* GaMe3 adsorbed on α-cristobalite SiO2(101) with 4.9 single silanols per nm², adsorbed without dissociation, 0.61/nm²: RPBE-D3//r2SCAN+rVV10 (remark: the same calculation in r2SCAN+rVV10 missed its lab check) ΔE$_{ads}$ (negative means binding) -0.56 eV